DFT results

[r2SCAN meta-GGA] GaNiNd3Se7 in P6_3: bulk over shear modulus = 2.01, longitudinal sound speed = 3.75 km/s, transverse sound speed = 2.05 km/s, mean sound speed = 2.29 km/s, Debye temperature = 234 K, minimum lattice thermal conductivity = 0.51 W/(m K)
[r2SCAN meta-GGA] Zr6GeBi2 in P-62m (remark: metallic, and in good metals electrons carry most of the heat): bulk over shear modulus = 2.04, longitudinal sound speed = 4.69 km/s, transverse sound speed = 2.56 km/s, mean sound speed = 2.85 km/s, Debye temperature = 300 K, minimum lattice thermal conductivity = 0.68 W/(m K)
[r2SCAN meta-GGA] VCo2Zn in Fm-3m (remark: metallic, and in good metals electrons carry most of the heat): bulk over shear modulus = 1.74, longitudinal sound speed = 6.30 km/s, transverse sound speed = 3.59 km/s, mean sound speed = 3.99 km/s, Debye temperature = 524 K, minimum lattice thermal conductivity = 1.5 W/(m K)
[r2SCAN+rVV10] Mn4CrTe8 in C2/m (remark: metallic, and in good metals electrons carry most of the heat): bulk over shear modulus = 1.91, longitudinal sound speed = 3.42 km/s, transverse sound speed = 1.90 km/s, mean sound speed = 2.12 km/s, Debye temperature = 214 K, minimum lattice thermal conductivity = 0.46 W/(m K)
[r2SCAN meta-GGA] SnGa3Pt2Ba2 in Cm (remark: metallic, and in good metals electrons carry most of the heat): bulk over shear modulus = 2.54, longitudinal sound speed = 3.33 km/s, transverse sound speed = 1.69 km/s, mean sound speed = 1.90 km/s, Debye temperature = 194 K, minimum lattice thermal conductivity = 0.44 W/(m K)
[r2SCAN meta-GGA] BaLaIn in P4/nmm (remark: metallic, and in good metals electrons carry most of the heat): bulk over shear modulus = 1.90, longitudinal sound speed = 2.74 km/s, transverse sound speed = 1.52 km/s, mean sound speed = 1.69 km/s, Debye temperature = 146 K, minimum lattice thermal conductivity = 0.27 W/(m K)
[r2SCAN meta-GGA] ScCu2O4 in I4_1/a: bulk over shear modulus = 2.42, longitudinal sound speed = 7.15 km/s, transverse sound speed = 3.69 km/s, mean sound speed = 4.13 km/s, Debye temperature = 573 K, minimum lattice thermal conductivity = 1.8 W/(m K)
[r2SCAN meta-GGA] Ga3Ir4HfY2 in P-4m2 (remark: metallic, and in good metals electrons carry most of the heat): bulk over shear modulus = 5.04, longitudinal sound speed = 3.95 km/s, transverse sound speed = 1.56 km/s, mean sound speed = 1.77 km/s, Debye temperature = 199 K, minimum lattice thermal conductivity = 0.56 W/(m K)
[r2SCAN meta-GGA] GaY2LaN in P4/mmm (remark: metallic, and in good metals electrons carry most of the heat): bulk over shear modulus = 1.47, longitudinal sound speed = 5.28 km/s, transverse sound speed = 3.15 km/s, mean sound speed = 3.49 km/s, Debye temperature = 366 K, minimum lattice thermal conductivity = 0.80 W/(m K)
[r2SCAN meta-GGA] Cu3Sc3Sb4 in I-43d: bulk over shear modulus = 1.83, longitudinal sound speed = 4.71 km/s, transverse sound speed = 2.65 km/s, mean sound speed = 2.95 km/s, Debye temperature = 323 K, minimum lattice thermal conductivity = 0.76 W/(m K)
[r2SCAN meta-GGA] CuTa in P4/nmm (remark: metallic, and in good metals electrons carry most of the heat): bulk over shear modulus = 4.74, longitudinal sound speed = 4.18 km/s, transverse sound speed = 1.70 km/s, mean sound speed = 1.92 km/s, Debye temperature = 233 K, minimum lattice thermal conductivity = 0.70 W/(m K)
[r2SCAN meta-GGA] LiBa2AlC4N8 in P2_12_12_1: bulk over shear modulus = 2.33, longitudinal sound speed = 4.76 km/s, transverse sound speed = 2.49 km/s, mean sound speed = 2.78 km/s, Debye temperature = 335 K, minimum lattice thermal conductivity = 0.89 W/(m K)